First-principles data

Q: What does r2SCAN molecular dynamics give for the recoil ejection of HfF from the surface of amorphous HfO2 with 2 F substituted for each O at 2.5 per nm², from the bare surface (E_recoil = 17.18 eV applied to HfF as a whole along the outward surface normal, 2 Hf-O and 2 Hf-F surface bonds, Hf 1.83 Å below the topmost atom, 1.19 nm² cell, 0 K, single trajectory, desorbing fragment = kicked atoms and any ligands dragged along, minus those lost) (remark: a learned potential made the glass)?
A: The spin moment integrated in the departing fragment's atomic spheres at 144.86 fs is 0.00 Bohr magnetons and the spin moment integrated in the departing fragment's atomic spheres at 177.14 fs is 0.00 Bohr magnetons.

Q: What does r2SCAN molecular dynamics give for the recoil ejection of Br from the surface of Br-modified Al(110) (2.2 Br nm⁻² added to the bare surface) (kick along the outward normal to the Br atom, which has 1 Br-Al bond to the surface and is outermost, 0.90 nm² cell at 0 K, one trajectory after a recoil of 3.346 eV, the departing fragment being the kicked atoms with any ligands that hung on them, less any that have broken away)?
A: The spin moment integrated in the departing fragment's atomic spheres at 21.57 fs is 0.00 Bohr magnetons, the spin moment integrated in the departing fragment's atomic spheres at 40.65 fs is 0.00 Bohr magnetons, the spin moment integrated in the departing fragment's atomic spheres at 71.81 fs is 0.00 Bohr magnetons, the spin moment integrated in the departing fragment's atomic spheres at 124.84 fs is 0.00 Bohr magnetons, the spin moment integrated in the departing fragment's atomic spheres at 156 fs is 0.00 Bohr magnetons and the spin moment integrated in the departing fragment's atomic spheres at 239.95 fs is 0.00 Bohr magnetons.

Task: estimate the r2SCAN molecular dynamics result for the recoil ejection of MoH from the surface of H-modified Mo(110) (7.2 H nm⁻² added to the bare surface) (single trajectory, E_recoil = 8.089 eV, whole-group kick of MoH (shared ligands counted) outward along the normal, 10 Mo-Mo + 1 Mo-H + 2 H-Mo anchoring bonds, Mo depth 1.11 Å below the highest atom, 0.84 nm² cell at 0 K, departing fragment = kicked atoms + attached ligands − anything broken off).
Answer: spin moment integrated in the departing fragment's atomic spheres at 13.99 fs 0.00 Bohr magnetons, spin moment integrated in the departing fragment's atomic spheres at 27.19 fs 2.09 Bohr magnetons, spin moment integrated in the departing fragment's atomic spheres at 42.59 fs 2.91 Bohr magnetons, spin moment integrated in the departing fragment's atomic spheres at 60.13 fs 3.58 Bohr magnetons, spin moment integrated in the departing fragment's atomic spheres at 82.13 fs 4.07 Bohr magnetons and spin moment integrated in the departing fragment's atomic spheres at 110.73 fs 4.30 Bohr magnetons

Task: estimate the r2SCAN molecular dynamics result for the recoil ejection of Al(OH) from the surface of reconstructed amorphous Al2O3 with OH (17.14 eV recoil of Al(OH) as a whole along the outward surface normal, 3 Al-O bonds to the surface, Al 1.63 Å below the highest atom, 1.11 nm² cell, 0 K, single trajectory, departing fragment = kicked atoms plus any ligands still attached, minus any atoms that broke away) (remark: a learned potential made the glass).
Answer: spin moment integrated in the departing fragment's atomic spheres at 83.8 fs 0.21 Bohr magnetons